Crystal  System  Functional  Remark  PL band width W(0 K) for hole capture by the 0 state [eV]
baddeleyite-type hafnium oxide  Mo interstitial defect, spin magnetic moments of 1 and 0 μB in charge states +1 and 0, respectively  HSE06  the spin is unsure; the host also self-traps holes; such values missed their lab check  0.47